DFT results

crystal, symmetry, case, method, result
tetragonal Hf2RuSi2 (100) surface, P4/mbm, 9.4 Å film, TM, D(E) averaged from about 0.2 eV below to about 0.2 eV above EF 0.614 states/eV per atom
rhombohedral Lu4ZrTi3O14, R-3m, -, r²SCAN, lowest photon energy hν with α ≥ 10 μm⁻¹ 3.591 eV; R(589 nm) 16.71 %; refractive index n (λ = 589 nm) 2.383; extinction coefficient at 589 nm 0.000; refractive index n (λ = 193 nm) 2.533; extinction coefficient at 193 nm 0.724